DFT results

Crystal; Space group; System; Theory; Result
Al2BaO6Ti; #155; -; r2SCAN; ΔEf -2.98 eV/atom
antimony trisulfide; -; two-dimensional structure, at the lattice parameters of Sb2Se3; HSE06@PBE; computed direct band gap 1.560 eV
NaO6Si2Y; #123; -; SevenNet-l3i5 (machine-learned potential); ΔEf -2.67 eV/atom
LiH; Fm-3m; -1.5% uniaxial strain along [110]; PBE+D3(BJ); "total energy per atom referenced to zero strain 0.583 meV per atom; uniaxial stress σ (positive in tension) -1.730 GPa"
Hf4ZrW3C8; Cm; +2.4% biaxial strain in the (001) plane; SevenNet-0 (machine-learned potential); "total energy per atom referenced to zero strain 12.81 meV per atom; direction-averaged in-plane stress σip (positive for tension) 7.283 GPa"
CoPb2S4Zn; #123; at 3 GPa; PBEsol; "N(E) within ~0.2 eV of EF 0.561 states/eV per atom; spin polarization around the Fermi energy -70.93 %; largest local magnetic moment (spin contribution) 1.239 Bohr magnetons"
Ga2InO6Sc; #146; under uniaxial strain of -3.6% in the [1-100] direction; PBEsol; computed direct band gap 2.873 eV
cubic perovskite potassium niobate; -; +2.4% strain along [111], no Poisson relaxation; HSE03; computed direct band gap 2.973 eV